Si dangling bond (backed by three O) with added H near the interface of SiO2 on Si0.75Ge0.25(001) strained to Si, 3.6 Å into the amorphous SiO2 from interface 2
functional: DFT-r2SCAN
remark: one site in one model; shallow levels aren't counted; a lower structure may be missing
sole stable charge state within the Si$_{0.75}$Ge$_{0.25}$ band gap: 0.00 e